Simulation summary

r²SCAN shifted to the HSE06 gap run on Tl4Zn3F10 in I4/mmm, #139 finished: direct optical absorption onset E_onset at 1 μm⁻¹ = 4.88 eV, calculated excess of the optical onset over the energy gap = 0.07 eV, direct optical absorption onset E_onset at 10 μm⁻¹ = 5.03 eV, α at 589 nm (direct transitions only) = 0.00 per μm, maximum theoretical PV efficiency for a 0.5-micrometer-thick absorber (direct absorption only) = 0.0 %
r2SCAN meta-GGA run on Cu6AuAl2 in P-1 finished: density of states at the Fermi energy = 0.27 per eV per atom